Compound & Symmetry & Case & Functional & Mean binding energy of N in the voids [eV] & Swelling on filling with N [%] & Energy above rivals once filled with N [meV per atom] & Size of the change of volume for each N atom added [Å³] \\
\hline
Fe1 Mn2 Rh1 Si1 & P2$_{1}$, monoclinic & element: N & r2SCAN meta-GGA & 1.01 & 2.3 & 122 & 3.1 \\
Hf1 Mn4 Si3 & Cmcm, orthorhombic & element: N & r2SCAN meta-GGA & 1.32 & 2.8 & 137 & 3 \\